DFT results

compound & case & functional & remark & shortest Mg–Ir interatomic distance involving the solute [angstrom] & Bader charge of the Mg solute [e] & site volume of the Mg solute from Voronoi tessellation [Å^3] \\
\hline
magnesium at the coherent Ir(111)//Ru(0001) interphase boundary & energetically preferred site, coverage of one solute per 0.77 nm², surface cells matched 1:1, misorientation 0°, Ru in-plane strains 0.5% and 0.5% & r2SCAN & an idealized interface, with no sites tried inside the Ru & 2.72 & 1.64 & 14.5 \\